Calculated properties

At the PBE level, tetragonal CGeSn2 (P-4m2) shows a lattice constant a of 3.965 Å and a lattice constant c of 5.746 Å.
According to PBE, a neutral Ga interstitial in GaAlP2 (P-4m2) (32-atom cell, from the pure elements) (remark: doubtful: it includes the strain energy of another functional's geometry) has a formation energy of 4.04 eV.
At the PBE level, the (11-20) surface of Al5PAs4 (R3m) (6.0 Å film) shows an electron affinity of 5.04 eV.
At the PW91 level, the hexagonal HfTi2(11-20) surface (P-6m2) (4.7 Å film) shows a calculated band gap of 0.00 eV.
According to PBE, monoclinic C3GeSi8 (Cm) has a density of states within about 0.4 eV of the Fermi level of 0.118 states/eV per atom.
At the optB88-vdW level, a neutral Ir-on-Si antisite (5-fold site) in LaIrSi3 (I4mm) (25-atom cell) shows a density of states within about 0.4 eV of the Fermi level of 0.351 states/eV per atom.
At the r²SCAN level, tetragonal HfO8Si2Th (I-4m2) shows a lattice constant a of 6.889 Å and a lattice constant c of 6.127 Å.
At the PBE level, the orthorhombic GeSn(100) surface (Fmmm) (5.5 Å film) shows a surface energy of 0.38 J/m².
At the MACE-MPA-0 (machine-learned potential) level, monoclinic AsBGaN (Cm) shows a transverse speed of sound in a polycrystal of 2.719 km/s and an elastic Debye temperature of 381.7 K.
At the PBE level, a neutral vacancy on the O sublattice (V_O) (site 2 of 6) in orthorhombic HfO8Zr3 (Pmm2) (24-atom cell, from the pure elements) (remark: doubtful: it includes the strain energy of another functional's geometry) shows a formation energy of 5.69 eV.
At the GLLB-SC level, a nanosheet of monoclinic SSeSn (C2/m) (1 layer) (remark: doubtful) shows an electron effective mass of 0.36 electron masses.
According to MACE-MPA-0 (machine-learned potential), a neutral vacancy on the O sublattice (V_O) (next to 3 Al and 1 Cd) in cubic Al4CdMgO8 (F-43m) (28-atom cell, from the pure elements) has a formation energy of 5.14 eV.
According to PET-OMAD-S (machine-learned potential), the orthorhombic ClV2(001) surface (C222) (5.7 Å film) has a surface energy of 3.93 J/m².
At the PBE level, MnCoNi6 (P4/mmm) shows a magnetic moment of 1.15 μB per atom.
At the PBEsol level, a Br-on-Te substitution (Br_Te) (site 1 of 3) in monoclinic PtSeTe (Cm) (1 in 9) shows a lattice constant a of 12.09 Å, a lattice constant b of 3.892 Å, a lattice constant c of 8.506 Å, a mean distance from the doped site to its 3 nearest neighbours of 2.691 Å and a change in volume per atom of 0.163 %.
At the HSE06 level, the monoclinic S4TiZr(010) surface (P2_1/m) (7.3 Å film) shows a calculated smallest direct gap of 1.900 eV.